First-principles data

Formula & Symmetry & Case & Theory & Remark & Result & expt. \\
\hline
Sn2CaS3 & #139 & - & PET-OMAD-S (machine-learned potential) & - & V/N 23.4 Å³ per atom & - \\
NaKRbSb & #186 & - & HSE06 & - & bulk elastic modulus 14 GPa & - \\
Au2CuAlTe4 & Aem2 & - & r²SCAN & - & V/N 28.6 Å³ per atom & - \\
BaAu3Ni2 & P6/mmm & - & optB86b-vdW & - & average DOS within approximately ±0.2 eV of the Fermi level 0.617 states/eV per atom & - \\
diphosphorus trisulfide & #14 & - & LDA & doubtful & hole effective mass (harmonic mean over directions) 1.554 mₑ & - \\
scandium orthotantalate & #4 & applied [100]–[010] shear of +3% & r²SCAN & - & calculated energy band gap 3.63 eV & - \\
Tl2AsBi & #122 & - & SG4 & - & average DOS within approximately ±0.2 eV of the Fermi level 0.178 states/eV per atom & - \\
Zn2Hg2Pd & #166 & - & r²SCAN & - & average DOS within approximately ±0.2 eV of the Fermi level 0.272 states/eV per atom & - \\
C26H12Se8 & #2 & - & mBEEF & doubtful: it includes the strain energy of another functional's geometry & E_form 0.18 eV atom⁻¹ & - \\
ZnRh2Nb & #225 & - & LDA & - & calculated energy band gap 0.00 eV & - \\
LiSc2CSn & #123 & - & PET-OMAD-S (machine-learned potential) & - & E_form -0.51 eV atom⁻¹ & - \\
C10H10O4S2 & #2 & under 4 GPa pressure & rVV10 & doubtful & electron effective mass m* 1.43 mₑ & - \\
GaSrSiH & #156 & +2.4% (10-10) biaxial strain, out-of-plane dimension fixed & r²SCAN & - & min. optical phonon freq. at Γ (imag. as negative) 115.0 cm^-1 & - \\
Ga5Al3P8 & Amm2 & -2% uniaxial strain along [001] & LDA & - & calculated E_g^dir 1.294 eV & - \\
BiIn2 & #225 & - & r²SCAN & - & E_form 0.09 eV atom⁻¹ & - \\
Cu2RuO5 & #107 & - & mBEEF & - & average DOS within approximately ±0.2 eV of the Fermi level 0.230 states/eV per atom & - \\
AlBiO3 & #167 & - & HSE06 & - & E_form -2.10 eV atom⁻¹ & - \\
dibismuth tritelluride & #5 & - & r2SCAN+D3(BJ) & - & hole effective mass (harmonic mean over directions) 0.322 mₑ & Bi2Te3 (R-3m): hole mass = 0.21 m_e (300 K) \\
Cr2ZrTi2CO4 & Imm2 & on the lattice of Cr2ZrTi2CN4 & MS-PBEl & doubtful & magnetic moment per atom 0.59 μB/atom & - \\
Nb3TeI7 & P3m1 & -0.8% uniaxial strain along [11-20] & r2SCAN+D3(BJ) & - & electron effective mass m* 0.90 mₑ & - \\
Cu2In2SiGeSe8 & C2 & - & B3PW91 & - & calculated energy band gap 2.19 eV & - \\
Zn4SSe2Te & #121 & - & HSE06 & - & E_form -0.80 eV atom⁻¹ & - \\
CsRbLa2O4 & P-6m2 & -3% uniaxial strain along [1-100], other dimensions held & HSE06+BSE & - & 589 nm reflectivity 12.03 %; 589 nm refractive index 2.062 & - \\
Sr3N2 & C2/m & - & PBEsol & - & electron effective mass m* 0.23 mₑ & - \\